First-principles data

## α-cristobalite SiO2(101) with 4.9 single silanols per nm², band of the bend of OH bonded to Hf and Ti (one mode per cell) at the reacting site after the step Hf-O-H* + TiCl4 → Hf-O-TiCl3* + HCl (earlier: HfCl4 binds at O-H and loses Cl as HCl, then H2O replaces the grafted group's Cl with OH, releasing HCl (three times)), 1.6 nm² cell
r2SCAN+rVV10 results
remark: not checked against measurements; the product may have lower forms
IR intensity per cell with the field normal to the surface: 91 km/mol